{"formula": "Y2O3", "sg": "R-3c", "case": "(0001) surface, 14.9 Å film", "xc": "LDA", "remark": "doubtful: it includes the strain energy of another functional's geometry", "surface energy σ [J/m²]": 1.72, "measured": "Y2O3 (cubic, Ia-3): mean surface energy = 1.66 J/m² (surface enthalpy)"}
{"formula": "ZrMoIr2Si2", "sg": "Pmn21", "case": "(100) surface, 5.7 Å film", "xc": "PBEsol", "surface energy σ [J/m²]": 2.87}